[optB88-vdW] trigonal ordered Pb2SnS0.5Te2.5 (P3m1) (remark: doubtful: it includes the strain energy of another functional's geometry): formation energy = -0.41 eV per atom
[PBEsol] SrMgSb (I4/mmm): formation energy = -0.76 eV per atom